DFT results

When the gas-phase reaction GaMe3(OH2) → GaMe3 + H2O is calculated with a collision-limit estimate on PBE0-D3(BJ) (remark: not checked against measurements; at the collision or kT/h limit), the log10 of an upper bound on the high-pressure rate constant in s⁻¹ at 300 °C is 13.1 and the log10 of an upper bound on the high-pressure rate constant in s⁻¹ at 400 °C is 13.1.
We ran a collision-limit estimate on CCSD(T)//PBE0-D3(BJ) on the gas-phase reaction TiI2 → TiI + I (remark: not checked against measurements) and found that its log10 of an upper bound on the high-pressure rate constant in s⁻¹ at 200 °C is -23.8, its log10 of an upper bound on the high-pressure rate constant in s⁻¹ at 300 °C is -16.8 and its log10 of an upper bound on the high-pressure rate constant in s⁻¹ at 400 °C is -11.9.
We ran a collision-limit estimate on CCSD(T)//PBE0-D3(BJ) on the gas-phase reaction [AlMe2(OH)]2 → 2 AlMe2(OH) (remark: not checked against measurements) and found that its log10 of an upper bound on the high-pressure rate constant in s⁻¹ at 200 °C is -5.1, its log10 of an upper bound on the high-pressure rate constant in s⁻¹ at 300 °C is -0.7 and its log10 of an upper bound on the high-pressure rate constant in s⁻¹ at 400 °C is 2.4.
When the gas-phase reaction ZnHMe → ZnMe + H is calculated with a collision-limit estimate on CCSD(T)//PBE0-D3(BJ) (remark: not checked against measurements), the log10 of an upper bound on the high-pressure rate constant in s⁻¹ at 200 °C is -21.0, the log10 of an upper bound on the high-pressure rate constant in s⁻¹ at 300 °C is -14.4 and the log10 of an upper bound on the high-pressure rate constant in s⁻¹ at 400 °C is -9.8.
We ran a collision-limit estimate on CCSD(T)//PBE0-D3(BJ) on the gas-phase reaction [GaCl2(NEt2)]2 → 2 GaCl2(NEt2) (remark: not checked against measurements) and found that its log10 of an upper bound on the high-pressure rate constant in s⁻¹ at 200 °C is -5.8, its log10 of an upper bound on the high-pressure rate constant in s⁻¹ at 300 °C is -1.2 and its log10 of an upper bound on the high-pressure rate constant in s⁻¹ at 400 °C is 2.0.
When the gas-phase reaction NbF → Nb + F is calculated with a collision-limit estimate on ωB97M-V//PBE0-D3(BJ) (remark: not checked against measurements; spin-orbit coupling is treated only roughly), the log10 of an upper bound on the high-pressure rate constant in s⁻¹ at 200 °C is -47.3, the log10 of an upper bound on the high-pressure rate constant in s⁻¹ at 300 °C is -36.4 and the log10 of an upper bound on the high-pressure rate constant in s⁻¹ at 400 °C is -28.7.
When the gas-phase reaction YCp2(SiH3) → YCp2 + SiH3 is calculated with a collision-limit estimate on ωB97M-V//PBE0-D3(BJ) (remark: not checked against measurements), the log10 of an upper bound on the high-pressure rate constant in s⁻¹ at 200 °C is -14.0, the log10 of an upper bound on the high-pressure rate constant in s⁻¹ at 300 °C is -8.5 and the log10 of an upper bound on the high-pressure rate constant in s⁻¹ at 400 °C is -4.6.
When the gas-phase reaction TaF(OH)4 → Ta(OH)4 + F is calculated with a collision-limit estimate on CCSD(T)//PBE0-D3(BJ) (remark: not checked against measurements), the log10 of an upper bound on the high-pressure rate constant in s⁻¹ at 200 °C is -48.7, the log10 of an upper bound on the high-pressure rate constant in s⁻¹ at 300 °C is -37.0 and the log10 of an upper bound on the high-pressure rate constant in s⁻¹ at 400 °C is -28.7.
When the gas-phase reaction WF6(NHMe2) → WF6 + HNMe2 is calculated with a collision-limit estimate on PBE0-D3(BJ) (remark: not checked against measurements; at the collision or kT/h limit), the log10 of an upper bound on the high-pressure rate constant in s⁻¹ at 300 °C is 13.1.
When the gas-phase reaction Zr(nPr)(OMe)3 → Zr(OMe)3 + nPr is calculated with a collision-limit estimate on r²SCAN-D4//PBE0-D3(BJ) (remark: not checked against measurements), the log10 of an upper bound on the high-pressure rate constant in s⁻¹ at 200 °C is -7.8, the log10 of an upper bound on the high-pressure rate constant in s⁻¹ at 300 °C is -2.9 and the log10 of an upper bound on the high-pressure rate constant in s⁻¹ at 400 °C is 0.6.
When the gas-phase reaction AlEtCl2 → AlEtCl + Cl is calculated with a collision-limit estimate on ωB97M(2)//PBE0-D3(BJ) (remark: not checked against measurements), the log10 of an upper bound on the high-pressure rate constant in s⁻¹ at 200 °C is -37.4, the log10 of an upper bound on the high-pressure rate constant in s⁻¹ at 300 °C is -27.8 and the log10 of an upper bound on the high-pressure rate constant in s⁻¹ at 400 °C is -21.1.
When the gas-phase reaction [Ge(NH2)2]2 → 2 Ge(NH2)2 is calculated with a collision-limit estimate on ωB97M(2)//PBE0-D3(BJ) (remark: not checked against measurements), the log10 of an upper bound on the high-pressure rate constant in s⁻¹ at 200 °C is 10.8 and the log10 of an upper bound on the high-pressure rate constant in s⁻¹ at 300 °C is 12.2.
We ran a collision-limit estimate on CCSD(T)//PBE0-D3(BJ) on the gas-phase reaction TiCl3(SH) → TiCl3 + SH (remark: not checked against measurements) and found that its log10 of an upper bound on the high-pressure rate constant in s⁻¹ at 200 °C is -13.0, its log10 of an upper bound on the high-pressure rate constant in s⁻¹ at 300 °C is -7.8 and its log10 of an upper bound on the high-pressure rate constant in s⁻¹ at 400 °C is -4.1.
When the gas-phase reaction [GaMe2Br]2 → 2 GaMe2Br is calculated with a collision-limit estimate on CCSD(T)//PBE0-D3(BJ) (remark: not checked against measurements), the log10 of an upper bound on the high-pressure rate constant in s⁻¹ at 200 °C is 7.7, the log10 of an upper bound on the high-pressure rate constant in s⁻¹ at 300 °C is 9.6 and the log10 of an upper bound on the high-pressure rate constant in s⁻¹ at 400 °C is 11.0.
We ran a collision-limit estimate on CCSD(T)//PBE0-D3(BJ) on the gas-phase reaction SnH2I2 → SnH2I + I (remark: not checked against measurements) and found that its log10 of an upper bound on the high-pressure rate constant in s⁻¹ at 200 °C is -11.6, its log10 of an upper bound on the high-pressure rate constant in s⁻¹ at 300 °C is -6.7 and its log10 of an upper bound on the high-pressure rate constant in s⁻¹ at 400 °C is -3.2.
When the gas-phase reaction Sc(NMe2)3 → Sc(NMe2)2 + NMe2 is calculated with a collision-limit estimate on ωB97M(2)//PBE0-D3(BJ) (remark: not checked against measurements), the log10 of an upper bound on the high-pressure rate constant in s⁻¹ at 200 °C is -19.8, the log10 of an upper bound on the high-pressure rate constant in s⁻¹ at 300 °C is -12.9 and the log10 of an upper bound on the high-pressure rate constant in s⁻¹ at 400 °C is -8.0.
When the gas-phase reaction [BH2(NMe2)]2 → 2 BH2(NMe2) is calculated with a collision-limit estimate on ωB97M(2)//PBE0-D3(BJ) (remark: not checked against measurements), the log10 of an upper bound on the high-pressure rate constant in s⁻¹ at 200 °C is 10.9 and the log10 of an upper bound on the high-pressure rate constant in s⁻¹ at 300 °C is 12.4.
When the gas-phase reaction Ti(NMe2)3(SMe) → Ti(NMe2)3 + SMe is calculated with a collision-limit estimate on CCSD(T)//PBE0-D3(BJ) (remark: not checked against measurements), the log10 of an upper bound on the high-pressure rate constant in s⁻¹ at 200 °C is -19.3, the log10 of an upper bound on the high-pressure rate constant in s⁻¹ at 300 °C is -12.7 and the log10 of an upper bound on the high-pressure rate constant in s⁻¹ at 400 °C is -8.1.
When the gas-phase reaction GaHCl2 → GaCl2 + H is calculated with a collision-limit estimate on ωB97M-V//PBE0-D3(BJ) (remark: not checked against measurements), the log10 of an upper bound on the high-pressure rate constant in s⁻¹ at 200 °C is -19.1, the log10 of an upper bound on the high-pressure rate constant in s⁻¹ at 300 °C is -12.8 and the log10 of an upper bound on the high-pressure rate constant in s⁻¹ at 400 °C is -8.5.
When the gas-phase reaction AlCl2(NiPr2) → AlCl2 + NiPr2 is calculated with a collision-limit estimate on r²SCAN-D4//PBE0-D3(BJ) (remark: not checked against measurements), the log10 of an upper bound on the high-pressure rate constant in s⁻¹ at 200 °C is -18.5, the log10 of an upper bound on the high-pressure rate constant in s⁻¹ at 300 °C is -11.7 and the log10 of an upper bound on the high-pressure rate constant in s⁻¹ at 400 °C is -7.0.
When the gas-phase reaction GeMe3(O2CH) → GeMe3 + O2CH is calculated with a collision-limit estimate on r²SCAN-D4//PBE0-D3(BJ) (remark: not checked against measurements), the log10 of an upper bound on the high-pressure rate constant in s⁻¹ at 200 °C is -24.8, the log10 of an upper bound on the high-pressure rate constant in s⁻¹ at 300 °C is -17.2 and the log10 of an upper bound on the high-pressure rate constant in s⁻¹ at 400 °C is -11.8.
When the gas-phase reaction NbF5(AsH3) → NbF5 + AsH3 is calculated with a collision-limit estimate on ωB97M(2)//PBE0-D3(BJ) (remark: not checked against measurements), the log10 of an upper bound on the high-pressure rate constant in s⁻¹ at 200 °C is 13.0.
When the gas-phase reaction ZrH(NMe2)3 → Zr(NMe2)3 + H is calculated with a collision-limit estimate on ωB97M-V//PBE0-D3(BJ) (remark: not checked against measurements), the log10 of an upper bound on the high-pressure rate constant in s⁻¹ at 200 °C is -19.7, the log10 of an upper bound on the high-pressure rate constant in s⁻¹ at 300 °C is -13.4 and the log10 of an upper bound on the high-pressure rate constant in s⁻¹ at 400 °C is -9.0.
We ran a collision-limit estimate on ωB97M(2)//PBE0-D3(BJ) on the gas-phase reaction SbMe2Cl → SbMe2 + Cl (remark: not checked against measurements) and found that its log10 of an upper bound on the high-pressure rate constant in s⁻¹ at 200 °C is -21.8, its log10 of an upper bound on the high-pressure rate constant in s⁻¹ at 300 °C is -15.2 and its log10 of an upper bound on the high-pressure rate constant in s⁻¹ at 400 °C is -10.5.
When the gas-phase reaction Hf(hmds)(OMe)3 → Hf(OMe)3 + hmds (hmds: bis(trimethylsilyl)amido) is calculated with a collision-limit estimate on ωB97M(2)//PBE0-D3(BJ) (remark: not checked against measurements), the log10 of an upper bound on the high-pressure rate constant in s⁻¹ at 200 °C is -30.1, the log10 of an upper bound on the high-pressure rate constant in s⁻¹ at 300 °C is -21.0 and the log10 of an upper bound on the high-pressure rate constant in s⁻¹ at 400 °C is -14.5.
We ran a collision-limit estimate on PBE0-D3(BJ) on the gas-phase reaction ScCp2Cl → ScCp2 + Cl (remark: not checked against measurements) and found that its log10 of an upper bound on the high-pressure rate constant in s⁻¹ at 200 °C is -35.8, its log10 of an upper bound on the high-pressure rate constant in s⁻¹ at 300 °C is -26.6 and its log10 of an upper bound on the high-pressure rate constant in s⁻¹ at 400 °C is -20.2.
When the gas-phase reaction B(nPr)3 → B(nPr)2 + nPr is calculated with a collision-limit estimate on CCSD(T)//PBE0-D3(BJ) (remark: not checked against measurements), the log10 of an upper bound on the high-pressure rate constant in s⁻¹ at 200 °C is -25.0, the log10 of an upper bound on the high-pressure rate constant in s⁻¹ at 300 °C is -17.1 and the log10 of an upper bound on the high-pressure rate constant in s⁻¹ at 400 °C is -11.4.
We ran a collision-limit estimate on ωB97M-V//PBE0-D3(BJ) on the gas-phase reaction AlMeF2 → AlF2 + Me (remark: not checked against measurements) and found that its log10 of an upper bound on the high-pressure rate constant in s⁻¹ at 200 °C is -22.3, its log10 of an upper bound on the high-pressure rate constant in s⁻¹ at 300 °C is -15.3 and its log10 of an upper bound on the high-pressure rate constant in s⁻¹ at 400 °C is -10.3.
We ran a collision-limit estimate on ωB97M-V//PBE0-D3(BJ) on the gas-phase reaction NiCp(allyl) → NiCp + allyl (remark: not checked against measurements; unsure, as CCSD(T) disagrees) and found that its log10 of an upper bound on the high-pressure rate constant in s⁻¹ at 200 °C is -10.7, its log10 of an upper bound on the high-pressure rate constant in s⁻¹ at 300 °C is -5.4 and its log10 of an upper bound on the high-pressure rate constant in s⁻¹ at 400 °C is -1.6.
When the gas-phase reaction Ti(MeCp)Cl3 → Ti(MeCp)Cl2 + Cl is calculated with a collision-limit estimate on CCSD(T)//PBE0-D3(BJ) (remark: not checked against measurements), the log10 of an upper bound on the high-pressure rate constant in s⁻¹ at 200 °C is -21.9, the log10 of an upper bound on the high-pressure rate constant in s⁻¹ at 300 °C is -15.0 and the log10 of an upper bound on the high-pressure rate constant in s⁻¹ at 400 °C is -10.2.
We ran a collision-limit estimate on r²SCAN-D4//PBE0-D3(BJ) on the gas-phase reaction GeH2(py) → GeH2 + pyridine (py: pyridine) (remark: not checked against measurements) and found that its log10 of an upper bound on the high-pressure rate constant in s⁻¹ at 200 °C is 4.1, its log10 of an upper bound on the high-pressure rate constant in s⁻¹ at 300 °C is 6.3 and its log10 of an upper bound on the high-pressure rate constant in s⁻¹ at 400 °C is 7.9.
We ran a collision-limit estimate on r²SCAN-D4//PBE0-D3(BJ) on the gas-phase reaction SnH3Me → SnH3 + Me (remark: not checked against measurements) and found that its log10 of an upper bound on the high-pressure rate constant in s⁻¹ at 200 °C is -11.1, its log10 of an upper bound on the high-pressure rate constant in s⁻¹ at 300 °C is -6.0 and its log10 of an upper bound on the high-pressure rate constant in s⁻¹ at 400 °C is -2.5.